Calculated properties

1. a-SiO₂ slab with 4.1 surface OH per nm², inhibitor layer of (diethylamino)trimethylsilane (bound by SiMe3(NEt2) + H* → SiC3H9* + C4H11N), grafting density 0.7 molecules/nm², 1.45 nm² simulation cell: r²SCAN+rVV10 (remark: one patch of a glass that a learned potential made; the slab has a lower form) slab E_HOMO (vacuum level = 0) -7.62 eV, E_LUMO of the slab relative to E_vac -1.82 eV
2. H-terminated Si(111) (one H per top Si atom) with 2.6 H per nm² replaced by Br, A = 1.15 nm² per surface cell: HSE06//r²SCAN+rVV10 (remark: r2SCAN+rVV10 missed its lab check on level shifts) vacuum-referenced valence-band maximum (VBM) of the slab -5.70 eV, conduction band edge position of the slab vs. vacuum -3.99 eV